CaNi₃Si₂ (P6/mmm, #191), neutral silicon vacancy, 36-atom cell, chemical potentials of the pure elements; DFT (r2SCAN); formation energy E_f 2.04 eV